Relaxed structures from a DFT study of these cases:
- an O vacancy with added Cl near the interface of HfO2/SiO2 on Si(001)
- an O vacancy near the interface of HfO2/SiO2 on Si(001)

They can include metastable forms and reference structures, such as a clean host or a free molecule. Learned potentials proposed many of the starting structures, and made any amorphous part.

A periodic cell (ClH4Hf33O129Si122, charge -1), relaxed in r2SCAN:
289
Lattice="10.8885 0 0 0 10.8885 0 1.0762 -0.3654 37.9438" pbc="T T T"
O 2.874 2.733 0.107
O 8.339 8.115 0.162
Si 9.478 9.276 0.248
Si 4.05 3.862 0.271
Si 1.611 1.74 0.405
Si 2.021 7.057 0.36
Si 4.123 9.39 0.397
Si 7.219 6.979 0.483
Si 7.529 1.805 0.552
Si 9.202 3.585 0.585
Si 0.262 8.157 1.524
Si 2.848 0.056 1.593
Si 5.694 2.787 1.633
Si 8.503 0.027 1.696
Si 3.045 5.471 1.701
Si 5.653 8.204 1.727
Si 0.123 2.774 1.838
Si 8.33 5.392 1.777
Si 4.295 1.383 2.957
Si 9.807 6.801 2.98
Si 1.553 9.536 2.982
Si 7.056 9.58 3.031
Si 6.949 4.107 3.139
Si 1.583 4.166 3.056
Si 4.362 6.808 3.109
Si 9.806 1.3 3.176
Si 5.653 0.033 4.369
Si 2.955 2.747 4.357
Si 8.371 2.711 4.425
Si 0.237 5.498 4.426
Si 2.935 8.194 4.371
Si 8.428 8.175 4.353
Si 5.664 5.467 4.511
Si 0.281 10.843 4.476
Si 4.31 9.546 5.748
Si 1.635 1.38 5.766
Si 7.006 1.367 5.771
Si 4.277 4.083 5.791
Si 9.756 4.097 5.76
Si 7.075 6.839 5.776
Si 1.593 6.85 5.772
Si 9.762 9.504 5.783
Si 2.978 0.029 7.139
Si 8.39 0.002 7.105
Si 0.245 2.733 7.112
Si 5.66 2.73 7.133
Si 2.936 5.473 7.124
Si 8.405 5.458 7.137
Si 5.686 8.187 7.118
Si 0.234 8.166 7.156
Si 4.338 1.375 8.52
Si 9.754 1.37 8.464
Si 1.589 4.112 8.482
Si 7.023 4.092 8.484
Si 4.321 6.81 8.483
Si 9.755 6.81 8.512
Si 1.606 9.544 8.485
Si 7.054 9.539 8.483
Si 11.095 -0.01 9.824
Si 8.387 2.723 9.831
Si 2.982 2.784 9.837
Si 2.983 8.195 9.842
Si 5.72 0 9.853
Si 5.668 5.442 9.858
Si 11.096 5.438 9.851
Si 8.396 8.183 9.87
Si 1.597 1.379 11.091
Si 7.064 1.356 11.231
Si 9.71 4.09 11.206
Si 1.569 6.839 11.153
Si 7.023 6.815 11.212
Si 4.402 9.512 11.218
Si 4.335 4.106 11.28
Si 9.74 9.549 11.259
Si 3.02 0.078 12.411
Si 11.093 2.667 12.454
Si 2.942 5.565 12.534
Si 5.744 2.711 12.619
Si 8.345 5.46 12.587
Si 11.134 8.181 12.576
Si 8.384 0.003 12.67
Si 5.725 8.132 12.67
Si 1.579 4.073 13.694
Si 1.724 9.587 13.753
Si 4.345 1.325 13.919
Si 9.745 6.818 13.94
Si 9.831 1.334 13.971
Si 6.992 4.144 14.022
Si 4.282 6.819 14.037
Si 7.073 9.52 14.118
Si 2.772 2.633 15.054
Si 4.907 4.782 15.073
Si 10.963 5.179 15.064
Si 0.68 0.217 15.176
Si 8.716 3.01 15.168
Si 3.364 8.716 15.186
Si 5.145 10.386 15.206
O 1.685 1.442 15.514
Si 8.43 8.055 15.494
O 9.855 4.1 15.686
H 0.86 5.8 16.156
Cl 6.89 6.994 16.342
O 8.107 2.282 16.509
O 2.95 3.325 16.526
H 5.415 -0.085 16.615
O 0.506 10.309 16.619
O 4.987 5.18 16.706
O 2.615 8.618 16.687
O 9.256 8.353 16.902
Si 1.452 9.363 17.55
Si 7.802 2.744 18.02
Si 2.492 3.393 18.049
O 10.045 6.016 17.97
O 6.332 3.419 18.075
O 0.968 3.98 18.144
Si 5.196 4.573 18.163
Si 9.934 7.62 18.189
O 0.52 8.268 18.311
O 9.109 3.603 18.506
Si 10.419 4.578 18.638
O 2.611 1.922 18.676
O 2.159 10.23 18.728
O 3.711 4.222 18.767
O 7.594 1.453 18.951
O 5.878 5.564 19.273
Si 2.072 0.717 19.566
O 9.088 7.845 19.6
O 11.403 1.105 19.875
O 6.619 10.104 19.984
O 10.641 4.832 20.218
Si 7.509 0.56 20.269
O 9.068 0.202 20.597
Si 6.336 5.194 20.782
O 2.905 0.588 20.943
Si 10.373 0.99 21.084
O 7.782 4.552 21.105
Si 9.195 8.02 21.209
Hf 5.966 8.808 21.285
O 5.248 4.163 21.446
O 6.331 6.669 21.49
O 6.991 1.279 21.618
O 3.223 5.777 21.68
O 10.338 8.976 21.667
Hf 9.678 4.467 21.819
O 10.044 2.418 21.876
O 4.12 8.255 21.914
O 7.824 8.571 22.012
O 9.296 6.596 22.05
O 2.808 3.165 22.198
Si 3.856 4.38 22.199
O 1.523 7.711 22.186
O 11.067 0.301 22.381
Si 2.988 7.201 22.389
O 5.399 10.278 22.577
Hf 3.114 1.054 22.833
O 11.261 4.823 23.149
Hf 0.681 9.253 23.167
Hf 7.56 6.641 23.293
O 2.577 9.964 23.332
Hf 6.552 0.88 23.512
O 4.879 1.982 23.593
O 1.566 1.84 23.782
O 6.449 5.022 23.824
O 3.821 4.618 23.861
O 8.836 4.884 23.941
Hf 10.417 1.565 23.967
O 8.389 2.007 23.983
O 5.868 7.624 24.038
O 3.33 7.218 24.064
Hf 4.438 9.2 24.121
Hf 1.823 3.856 24.183
Hf 10.407 6.049 24.727
O 11.434 7.848 24.694
O 8.699 7.459 24.769
O 10.61 10.63 24.755
O 6.201 10.174 24.891
Hf 7.487 3.627 25.009
Hf 5.026 5.942 24.985
O 3.698 0.373 25.073
O 10.969 3.102 25.275
O 6.569 1.696 25.539
O 1.358 5.504 25.47
Hf 4.528 2.225 25.73
O 2.701 3.035 25.913
O 5.577 4.035 25.94
Hf 2.144 7.336 26.017
O 3.706 8.793 26.032
O 6.679 6.297 26.333
O 3.745 6.038 26.514
O 8.587 9.782 26.519
O 9.761 6.01 26.601
Hf 6.806 -0.222 26.747
Hf 8.282 7.601 26.766
Hf 10.505 10.433 26.8
O 1.44 0.792 26.86
O 7.982 3.776 26.904
O 1.273 9.142 26.876
Hf 3.009 10.494 26.904
O 9.908 1.466 27.042
Hf 0.925 2.732 27.16
O 4.684 0.91 27.358
O 6.474 8.843 27.554
Hf 6.495 4.933 27.891
O 9.967 7.964 28.006
O 1.934 6.922 28.077
O 7.253 1.153 28.188
O 10.374 3.934 28.203
O 2.222 3.812 28.326
Hf 8.861 2.516 28.377
O 4.889 3.686 28.456
Hf 3.368 5.488 28.495
O 8.009 6.192 28.548
Hf 9.939 5.876 28.743
O 5.212 6.407 28.851
O 2.763 9.738 28.87
O 10.602 10.348 28.884
Hf 0.824 8.529 28.979
Hf 5.586 1.894 29.204
O 0.91 1.886 29.351
O 7.284 3.488 29.404
Hf 5.753 8.348 29.384
O 5.401 10.509 29.668
O 3.713 1.524 29.894
O 11.051 6.955 30.109
Hf 2.345 2.987 30.201
O 9.265 1.899 30.272
O 2.898 5.128 30.383
O 7.369 8.221 30.363
Hf 3.595 10.381 30.523
Hf 10.887 0.508 30.587
O 9.524 4.683 30.737
O 4.394 8.489 30.886
O 0.912 9.378 30.886
O 5.837 2.519 31.235
Hf 7.916 3.261 31.393
O 1.932 0.873 31.605
O 1.042 3.704 31.652
Si 7.699 8.42 31.932
Si 10.563 4.52 31.955
O 3.489 3.393 32.072
O 7.061 4.946 32.069
Hf 11.154 7.883 32.138
O 9.161 7.86 32.193
O 9.868 0.109 32.275
O 2.384 7.226 32.252
O 7.449 9.968 32.303
Si 4.82 2.611 32.511
Hf 2.501 5.198 32.46
O 7.793 1.721 32.621
O 11.223 5.83 32.618
O 3.196 9.85 32.696
O 6.491 7.606 32.752
Si 8.393 0.262 32.918
O 4.249 1.125 32.874
O 4.715 5.958 32.941
Si 2.734 0.488 32.992
Hf 4.044 7.965 32.954
O 9.746 3.606 33.057
Si 6.365 5.953 33.09
O 5.435 3.324 33.841
O 11.185 8.736 33.922
O 1.914 0.788 34.312
O 2.429 5.213 34.417
O 8.247 0.077 34.538
O 7.178 5.85 34.5
Si 9.972 3.45 34.721
O 3.402 7.632 34.807
O 11.499 2.893 35.052
O 8.774 2.522 35.242
O 9.248 7.479 35.225
O 3.477 2.553 35.31
O 9.629 4.927 35.268
Si 1.948 1.969 35.438
Si 5.105 2.809 35.372
Si 2.432 6.467 35.439
Si 10.744 8.153 35.356
O 6.188 1.577 35.514
Si 8.477 6.073 35.467
Si 7.801 1.252 35.556
O 11.81 6.99 35.714
O 5.439 3.821 36.604
O 10.806 9.238 36.589
O 1.862 1.28 36.899
O 2.864 5.899 36.896
O 8.16 0.789 37.048
O 7.86 6.005 36.965
H 5.847 9.593 37.127
H 10.759 3.638 37.195
O 4.12 7.887 37.855

A periodic cell (ClH4Hf33O129Si122, charge -1), relaxed in r2SCAN:
289
Lattice="10.8885 0 0 0 10.8885 0 1.0762 -0.3654 37.9438" pbc="T T T"
O 2.868 2.734 0.11
O 8.333 8.117 0.163
Si 9.474 9.275 0.245
Si 4.045 3.861 0.272
Si 1.606 1.74 0.406
Si 2.018 7.055 0.36
Si 4.117 9.39 0.399
Si 7.215 6.979 0.482
Si 7.524 1.806 0.553
Si 9.196 3.587 0.587
Si 0.258 8.157 1.522
Si 2.842 0.056 1.596
Si 5.688 2.789 1.635
Si 8.499 0.028 1.695
Si 3.043 5.471 1.703
Si 5.649 8.205 1.727
Si 0.117 2.776 1.838
Si 8.325 5.394 1.78
Si 4.287 1.385 2.959
Si 9.803 6.804 2.98
Si 1.546 9.536 2.983
Si 7.052 9.583 3.03
Si 6.942 4.111 3.142
Si 1.577 4.167 3.056
Si 4.36 6.81 3.112
Si 9.799 1.302 3.177
Si 5.648 0.037 4.369
Si 2.945 2.746 4.361
Si 8.365 2.714 4.426
Si 0.233 5.501 4.426
Si 2.931 8.195 4.372
Si 8.426 8.18 4.352
Si 5.662 5.474 4.52
Si 0.271 10.843 4.476
Si 4.306 9.549 5.748
Si 1.623 1.376 5.769
Si 6.997 1.373 5.772
Si 4.266 4.087 5.791
Si 9.751 4.1 5.759
Si 7.081 6.847 5.78
Si 1.588 6.853 5.773
Si 9.752 9.511 5.789
Si 2.97 0.024 7.141
Si 8.377 0.011 7.112
Si 0.23 2.731 7.113
Si 5.651 2.736 7.132
Si 2.926 5.476 7.13
Si 8.412 5.464 7.144
Si 5.691 8.199 7.117
Si 0.228 8.171 7.153
Si 4.326 1.38 8.516
Si 9.735 1.38 8.474
Si 1.573 4.108 8.482
Si 7.016 4.101 8.48
Si 4.328 6.817 8.471
Si 9.763 6.82 8.523
Si 1.597 9.539 8.49
Si 7.044 9.553 8.501
Si 11.08 -0.01 9.818
Si 8.364 2.744 9.844
Si 2.965 2.779 9.836
Si 2.998 8.189 9.835
Si 5.696 0.022 9.869
Si 11.107 5.44 9.866
Si 5.671 5.457 9.857
Si 8.397 8.192 9.873
Si 1.572 1.382 11.088
Si 9.683 4.124 11.216
Si 1.634 6.807 11.158
Si 7.012 6.832 11.217
Si 4.371 9.53 11.228
Si 7.038 1.378 11.252
Si 4.334 4.105 11.261
Si 9.747 9.548 11.261
Si 2.952 0.058 12.434
Si 11.051 2.672 12.427
Si 11.177 8.137 12.516
Si 5.673 2.718 12.648
Si 2.975 5.504 12.592
Si 8.364 5.537 12.624
Si 8.338 -0.004 12.652
Si 5.751 8.198 12.66
Si 1.521 4.046 13.709
Si 1.652 9.562 13.782
Si 4.269 1.302 13.939
Si 9.801 1.321 13.918
Si 7.018 4.122 14.006
Si 4.276 6.918 14.024
Si 9.764 6.947 13.961
Si 7.131 9.483 14.169
Si 2.514 2.417 15.049
Si 10.93 5.233 15.05
Si 11.272 -0.022 15.239
Si 8.747 2.982 15.16
Si 3.345 8.777 15.217
Si 5.175 10.394 15.204
Si 5.696 5.602 15.326
Si 9.246 8.859 15.358
O 1.441 1.29 15.487
O 9.838 4.123 15.658
H 0.866 5.792 16.15
Cl 7.095 6.775 16.286
O 2.931 3.212 16.412
O 8.177 2.219 16.5
H 5.397 -0.061 16.617
O 4.871 5.136 16.662
O 2.657 8.623 16.735
O 0.544 10.305 16.814
O 9.219 8.319 16.976
Si 1.49 9.303 17.652
O 6.398 3.465 17.923
Si 7.833 2.719 17.991
Si 2.501 3.282 17.955
O 10.062 5.956 17.972
O 0.996 3.906 18.104
Si 5.196 4.527 18.117
Si 9.955 7.565 18.196
O 0.572 8.15 18.342
O 9.15 3.54 18.504
O 2.617 1.796 18.556
Si 10.458 4.522 18.622
O 3.731 4.087 18.683
O 2.191 10.111 18.879
O 7.512 1.481 18.96
O 5.837 5.504 19.259
Si 2.112 0.676 19.575
O 9.109 7.782 19.613
O 0.57 1.116 19.895
O 6.641 10.089 19.983
O 10.683 4.768 20.205
Si 7.521 0.552 20.259
O 9.098 0.22 20.517
Si 6.331 5.17 20.767
O 2.972 0.639 20.94
Si 10.392 0.99 21.068
O 7.787 4.544 21.078
Si 9.208 7.991 21.21
Hf 5.975 8.797 21.281
O 5.251 4.142 21.451
O 6.329 6.651 21.464
O 7.035 1.244 21.634
O 3.236 5.771 21.674
O 10.331 8.969 21.669
Hf 9.689 4.453 21.799
O 10.042 2.405 21.875
O 4.126 8.25 21.909
O 7.83 8.538 22.008
O 9.316 6.573 22.062
O 2.807 3.166 22.212
Si 3.863 4.375 22.207
O 1.527 7.704 22.177
O 11.059 0.288 22.373
Si 2.993 7.195 22.381
O 5.414 10.265 22.577
Hf 3.129 1.056 22.841
O 11.26 4.807 23.143
Hf 0.686 9.247 23.16
Hf 7.56 6.622 23.281
O 2.583 9.963 23.317
Hf 6.562 0.864 23.521
O 4.894 1.978 23.596
O 1.565 1.829 23.776
O 6.447 5.01 23.82
O 3.823 4.617 23.865
O 8.835 4.865 23.937
Hf 10.418 1.555 23.959
O 8.391 1.995 23.991
O 5.87 7.611 24.025
O 3.33 7.213 24.057
Hf 4.439 9.19 24.112
Hf 1.823 3.846 24.181
Hf 10.404 6.038 24.714
O 11.433 7.84 24.685
O 8.693 7.442 24.76
O 10.614 10.621 24.751
O 6.201 10.159 24.896
Hf 7.49 3.616 25.007
Hf 5.029 5.937 24.985
O 3.701 0.367 25.069
O 10.971 3.09 25.274
O 6.573 1.682 25.548
O 1.356 5.497 25.462
Hf 4.534 2.217 25.736
O 2.704 3.025 25.91
O 5.58 4.027 25.94
Hf 2.142 7.327 26.009
O 3.705 8.784 26.024
O 6.677 6.289 26.332
O 3.743 6.03 26.51
O 8.589 9.771 26.515
O 9.762 6.003 26.593
Hf 6.808 -0.232 26.751
Hf 8.283 7.59 26.76
Hf 10.506 10.424 26.796
O 1.442 0.782 26.858
O 7.983 3.767 26.904
O 1.273 9.132 26.871
Hf 3.011 10.483 26.899
O 9.909 1.456 27.044
Hf 0.925 2.721 27.157
O 4.684 0.897 27.36
O 6.475 8.833 27.556
Hf 6.495 4.923 27.889
O 9.969 7.954 28.001
O 1.931 6.91 28.071
O 7.255 1.142 28.194
O 10.376 3.926 28.2
O 2.223 3.802 28.323
Hf 8.862 2.508 28.377
O 4.89 3.672 28.452
Hf 3.366 5.479 28.491
O 8.011 6.182 28.543
Hf 9.942 5.869 28.737
O 5.211 6.397 28.849
O 2.765 9.726 28.865
O 10.604 10.339 28.881
Hf 0.825 8.521 28.974
Hf 5.586 1.883 29.206
O 0.912 1.877 29.351
O 7.285 3.48 29.404
Hf 5.752 8.338 29.384
O 5.399 10.499 29.67
O 3.713 1.515 29.895
O 11.05 6.949 30.107
Hf 2.345 2.979 30.2
O 9.266 1.891 30.271
O 2.896 5.121 30.38
O 7.368 8.213 30.364
Hf 3.591 10.371 30.521
Hf 10.887 0.5 30.585
O 9.525 4.675 30.735
O 4.392 8.479 30.885
O 0.917 9.37 30.884
O 5.838 2.512 31.236
Hf 7.917 3.255 31.392
O 1.932 0.865 31.605
O 1.043 3.697 31.651
Si 7.699 8.413 31.932
Si 10.564 4.513 31.953
O 3.49 3.388 32.07
O 7.062 4.939 32.069
Hf 11.154 7.877 32.135
O 9.161 7.854 32.193
O 9.868 0.101 32.274
O 2.384 7.219 32.252
O 7.45 9.961 32.304
Si 4.82 2.606 32.512
Hf 2.501 5.192 32.458
O 7.795 1.714 32.62
O 11.223 5.824 32.616
O 3.198 9.844 32.696
O 6.491 7.599 32.752
Si 8.395 0.255 32.918
O 4.248 1.121 32.879
O 4.715 5.952 32.94
Si 2.734 0.482 32.992
Hf 4.045 7.959 32.953
O 9.746 3.601 33.057
Si 6.365 5.946 33.09
O 5.434 3.321 33.841
O 11.186 8.729 33.92
O 1.913 0.783 34.312
O 2.428 5.208 34.416
O 8.247 0.073 34.539
O 7.177 5.843 34.5
Si 9.971 3.446 34.721
O 3.402 7.627 34.807
O 11.497 2.889 35.053
O 8.773 2.518 35.241
O 9.248 7.475 35.224
O 3.476 2.549 35.312
O 9.628 4.922 35.268
Si 1.946 1.964 35.438
Si 5.104 2.805 35.372
Si 2.431 6.462 35.438
Si 10.744 8.148 35.354
O 6.186 1.574 35.513
Si 8.476 6.069 35.467
Si 7.8 1.249 35.555
O 11.81 6.986 35.715
O 5.437 3.817 36.604
O 10.804 9.235 36.587
O 1.859 1.277 36.9
O 2.863 5.896 36.897
O 8.155 0.789 37.049
O 7.859 6.003 36.965
H 5.841 9.596 37.13
H 10.752 3.641 37.197
O 4.115 7.887 37.856

A periodic cell (ClH4Hf33O129Si122, net moment 1 μB), relaxed in r2SCAN:
289
Lattice="10.8885 0 0 0 10.8885 0 1.0762 -0.3654 37.9438" pbc="T T T"
O 2.869 2.732 0.126
O 8.334 8.116 0.18
Si 9.477 9.273 0.245
Si 4.048 3.858 0.27
Si 1.606 1.737 0.404
Si 2.021 7.053 0.357
Si 4.12 9.391 0.399
Si 7.528 1.803 0.549
Si 7.216 6.976 0.481
Si 9.2 3.584 0.587
Si 0.261 8.152 1.522
Si 2.843 0.054 1.596
Si 5.692 2.785 1.634
Si 8.502 0.026 1.695
Si 3.046 5.468 1.702
Si 5.65 8.201 1.727
Si 0.118 2.77 1.84
Si 8.326 5.389 1.78
Si 4.29 1.381 2.958
Si 9.805 6.8 2.978
Si 1.548 9.532 2.982
Si 7.053 9.579 3.028
Si 6.945 4.106 3.142
Si 1.58 4.163 3.054
Si 4.361 6.806 3.112
Si 9.8 1.298 3.178
Si 8.426 8.173 4.349
Si 5.649 0.032 4.367
Si 2.948 2.742 4.358
Si 8.366 2.709 4.426
Si 0.234 5.495 4.424
Si 2.932 8.191 4.371
Si 5.663 5.469 4.519
Si 0.274 10.838 4.476
Si 4.307 9.545 5.746
Si 1.626 1.374 5.768
Si 6.999 1.366 5.77
Si 4.269 4.082 5.79
Si 9.753 4.095 5.758
Si 1.588 6.848 5.77
Si 7.081 6.841 5.78
Si 9.753 9.502 5.785
Si 2.971 0.02 7.14
Si 8.381 0.003 7.106
Si 0.234 2.728 7.112
Si 5.653 2.73 7.13
Si 2.927 5.472 7.126
Si 8.412 5.456 7.143
Si 5.69 8.193 7.116
Si 0.226 8.161 7.152
Si 4.33 1.374 8.515
Si 9.74 1.37 8.468
Si 1.576 4.108 8.481
Si 7.02 4.09 8.479
Si 4.326 6.812 8.471
Si 9.763 6.807 8.524
Si 1.595 9.534 8.484
Si 7.048 9.547 8.495
Si 11.082 -0.017 9.817
Si 8.37 2.728 9.839
Si 2.968 2.777 9.831
Si 5.67 5.447 9.85
Si 2.989 8.186 9.832
Si 5.708 0.018 9.863
Si 11.107 5.432 9.874
Si 8.396 8.182 9.868
Si 1.578 1.378 11.083
Si 9.692 4.093 11.219
Si 1.623 6.812 11.166
Si 7.013 6.818 11.209
Si 4.372 9.531 11.21
Si 7.05 1.369 11.255
Si 4.337 4.101 11.258
Si 9.742 9.54 11.257
Si 2.979 0.079 12.421
Si 11.066 2.646 12.447
Si 11.171 8.155 12.531
Si 5.692 2.719 12.64
Si 2.97 5.504 12.58
Si 8.35 5.497 12.605
Si 5.721 8.17 12.636
Si 8.351 -0.016 12.662
Si 1.537 4.042 13.71
Si 1.69 9.575 13.759
Si 4.301 1.313 13.942
Si 9.792 6.86 13.925
Si 9.8 1.301 13.951
Si 7.024 4.107 14.021
Si 4.259 6.907 14.023
Si 7.057 9.5 14.127
Si 2.613 2.499 15.069
Si 10.952 5.195 15.079
Si 0.558 0.116 15.199
Si 8.743 2.965 15.195
Si 3.337 8.767 15.222
Si 5.151 10.397 15.231
Si 5.671 5.586 15.318
Si 8.928 8.534 15.35
O 1.566 1.354 15.569
O 9.848 4.097 15.673
H 0.865 5.795 16.168
Cl 7.061 6.794 16.296
O 2.979 3.295 16.433
O 8.168 2.203 16.522
H 5.419 -0.071 16.637
O 4.88 5.175 16.682
O 2.599 8.63 16.71
O 11.326 10.241 16.659
O 9.149 8.289 16.982
Si 1.413 9.326 17.596
O 6.397 3.489 17.904
Si 7.821 2.722 18.015
Si 2.511 3.337 17.977
O 10.04 5.955 17.97
O 0.996 3.943 18.09
Si 5.207 4.558 18.142
Si 9.907 7.553 18.221
O 11.392 8.19 18.307
O 9.151 3.536 18.501
O 2.618 1.846 18.558
Si 10.452 4.526 18.642
O 3.737 4.14 18.709
O 2.096 10.195 18.773
O 7.469 1.493 18.975
O 5.868 5.531 19.263
Si 2.08 0.72 19.561
O 9.069 7.782 19.62
O 11.438 1.178 19.89
O 6.633 10.085 19.988
O 10.682 4.78 20.212
Si 7.511 0.549 20.27
O 9.098 0.235 20.485
Si 6.349 5.189 20.781
O 2.944 0.616 20.914
Si 10.375 1.01 21.068
O 7.799 4.544 21.064
Si 9.199 8.005 21.224
Hf 5.973 8.809 21.314
O 5.26 4.16 21.442
O 6.353 6.668 21.47
O 7.043 1.233 21.648
O 10.351 8.97 21.627
O 3.235 5.771 21.669
Hf 9.689 4.463 21.822
O 10.027 2.419 21.878
O 4.121 8.248 21.884
O 7.84 8.569 22.032
O 9.307 6.585 22.064
O 2.826 3.159 22.192
Si 3.869 4.379 22.201
O 1.526 7.703 22.173
O 11.036 0.29 22.363
Si 2.994 7.197 22.377
O 5.382 10.288 22.585
Hf 3.138 1.052 22.826
O 11.268 4.813 23.142
Hf 0.682 9.246 23.152
Hf 7.565 6.642 23.307
O 2.574 9.965 23.307
Hf 6.562 0.864 23.54
O 4.893 1.982 23.599
O 1.571 1.826 23.755
O 6.452 5.022 23.814
O 3.824 4.621 23.858
O 8.84 4.872 23.936
Hf 10.419 1.553 23.967
O 8.393 1.998 23.998
O 5.867 7.627 24.018
O 3.334 7.222 24.052
Hf 4.427 9.204 24.129
Hf 1.829 3.843 24.178
Hf 10.411 6.04 24.726
O 11.439 7.839 24.678
O 10.619 10.618 24.748
O 8.706 7.452 24.772
O 6.206 10.159 24.898
Hf 7.488 3.62 25.009
Hf 5.029 5.941 24.982
O 3.705 0.357 25.062
O 10.98 3.09 25.267
O 1.364 5.494 25.462
O 6.573 1.684 25.552
Hf 4.533 2.217 25.739
O 2.705 3.023 25.904
O 5.578 4.028 25.928
Hf 2.143 7.326 26.013
O 3.706 8.784 26.033
O 6.683 6.288 26.323
O 3.746 6.032 26.507
O 8.59 9.775 26.52
O 9.77 6.002 26.6
Hf 6.807 -0.236 26.761
Hf 8.286 7.594 26.773
Hf 10.508 10.426 26.798
O 1.444 0.784 26.854
O 7.984 3.768 26.902
O 1.272 9.131 26.872
Hf 3.009 10.483 26.907
O 9.912 1.46 27.038
Hf 0.927 2.723 27.16
O 4.684 0.894 27.357
O 6.483 8.824 27.557
Hf 6.498 4.924 27.888
O 9.967 7.953 28.01
O 1.932 6.909 28.072
O 7.258 1.141 28.194
O 10.378 3.925 28.201
O 2.229 3.799 28.321
Hf 8.864 2.507 28.378
O 4.895 3.668 28.442
Hf 3.367 5.479 28.491
O 8.011 6.183 28.543
Hf 9.943 5.866 28.745
O 5.213 6.393 28.847
O 2.763 9.727 28.867
O 10.606 10.34 28.88
Hf 0.825 8.521 28.977
Hf 5.589 1.885 29.206
O 0.914 1.876 29.349
O 7.288 3.482 29.402
Hf 5.757 8.333 29.388
O 5.402 10.492 29.662
O 3.718 1.514 29.896
O 11.055 6.947 30.11
Hf 2.347 2.976 30.201
O 9.268 1.891 30.271
O 2.901 5.118 30.38
O 7.372 8.209 30.368
Hf 3.597 10.369 30.521
Hf 10.89 0.499 30.586
O 9.528 4.675 30.737
O 4.395 8.477 30.886
O 0.915 9.37 30.885
O 5.842 2.511 31.236
Hf 7.919 3.254 31.393
O 1.935 0.866 31.605
O 1.046 3.697 31.651
Si 7.702 8.412 31.936
Si 10.567 4.513 31.955
O 3.493 3.386 32.072
O 7.065 4.938 32.073
Hf 11.157 7.876 32.136
O 9.164 7.854 32.2
O 9.871 0.101 32.276
O 2.387 7.218 32.254
O 7.452 9.961 32.305
Si 4.823 2.604 32.511
Hf 2.505 5.191 32.457
O 7.798 1.716 32.626
O 11.227 5.823 32.619
O 3.2 9.843 32.695
O 6.493 7.599 32.756
Si 8.397 0.255 32.917
O 4.252 1.12 32.881
O 4.718 5.95 32.943
Si 2.737 0.481 32.991
Hf 4.048 7.959 32.954
O 9.751 3.6 33.059
Si 6.368 5.946 33.091
O 5.436 3.318 33.843
O 11.193 8.726 33.925
O 1.917 0.782 34.314
O 2.429 5.205 34.419
O 8.252 0.07 34.54
O 7.18 5.842 34.504
Si 9.975 3.444 34.72
O 3.407 7.625 34.812
O 11.5 2.888 35.061
O 8.78 2.516 35.249
O 9.252 7.472 35.235
O 3.48 2.545 35.323
O 9.632 4.919 35.274
Si 1.949 1.962 35.437
Si 5.108 2.801 35.371
Si 2.436 6.46 35.437
Si 10.75 8.144 35.356
O 6.192 1.573 35.52
Si 8.48 6.066 35.466
Si 7.805 1.246 35.553
O 11.817 6.986 35.728
O 5.439 3.813 36.609
O 10.806 9.232 36.592
O 1.861 1.275 36.903
O 2.87 5.891 36.898
O 7.863 5.999 36.968
O 8.159 0.784 37.051
H 5.846 9.599 37.133
H 10.766 3.644 37.203
O 4.117 7.888 37.863
